First-principles data

formula  symmetry  theory  result
NaPuSn2Cl8  P-1  r²SCAN+rVV10  magnetisation 0.17 T
CuGaCr4Te8  F-43m  r²SCAN+rVV10  magnetisation 0.38 T; spin polarisation at Fermi level 32 %
Ti2MnCo3  P-3m1  DFT (r2SCAN)  magnetisation 0.90 T; spin polarisation at Fermi level 66 %
LiEu2AlSi2  Ibam  DFT (r2SCAN)  magnetisation 1.24 T; spin polarisation at Fermi level 89 %
Sr8PtGa2  C2/m  r²SCAN+rVV10  magnetisation 0.022 T; spin polarisation at Fermi level 16 %
V3Cr13  Amm2  DFT (r2SCAN)  magnetisation 0.063 T; spin polarisation at Fermi level -20 %
Cu3Ni3Te8  R-3m  DFT (r2SCAN)  magnetisation 0.053 T; spin polarisation at Fermi level 9 %
Zr2Cr4Co3C3  C2/c  DFT (r2SCAN)  magnetisation 0.76 T; spin polarisation at Fermi level 3 %
RbNpV2O8  C2/m  DFT (r2SCAN)  magnetisation 0.10 T
Cs2SbF8  C2/m  DFT (r2SCAN)  magnetisation 0.045 T
PuSeS  P21/c  DFT (r2SCAN)  magnetisation 0.87 T; spin polarisation at Fermi level 88 %
ScCo5  F-43m  DFT (r2SCAN)  magnetisation 1.22 T; spin polarisation at Fermi level -74 %
Fe3Co4Ga  P4/mmm  DFT (r2SCAN)  magnetisation 1.90 T; spin polarisation at Fermi level 80 %
Ni2IrS4  Imma  DFT (r2SCAN)  magnetisation 0.053 T; spin polarisation at Fermi level 2 %
Ba5Ga2  Ibam  DFT (r2SCAN)  magnetisation 0.001 T; spin polarisation at Fermi level 81 %
Rb4CrNp3S8  R-3m  r²SCAN+rVV10  magnetisation 0.41 T; spin polarisation at Fermi level 100 %